Simulation summary

H transfer to the surface (SiH3N(CH3)2* → SiH2N(CH3)2* + H*) on the Si-terminated CoSi2(111) slab with a preadsorbed Co layer of 5.4 atoms nm⁻², 1.12 nm² surface supercell by r²SCAN+rVV10//rev-vdW-DF2 (remark: the same calculation in rev-vdW-DF2 missed its lab check on clean surfaces' barriers; may include the slab's own magnetism; no saddle was found on the path; the top lies below the separated reactants or products) => apparent barrier along the proposed path, referenced to the gas-phase reactant -3.09 eV
reaction Sc(Me-amd)Cp2* → Sc(Me-amd)(Cp)* + (Cp)* on Al/Sc-terminated Al3Sc(111) precovered with 6.9 H per nm², 2.03 nm² cell, Me-amd: N,N'-dimethylacetamidinate by rev-vdW-DF2 (remark: this method missed its lab check on clean surfaces' barriers; the search may have missed a lower arrangement of the layer; the barrier may be far too high, as the top wasn't joined to the reactant; any barrier to entering the layer is left out; no saddle, as the path falls straight to the products) => apparent barrier along the proposed path, referenced to the gas-phase reactant -0.27 eV